Computed values

Formula  Symmetry  Functional  ΔH_mix relative to HfSe₃ (P21/m) and HfTe₃ (P21/m) [meV/atom]
Hf2TeSe5  Pm  HSE06+D3(BJ)  -0.614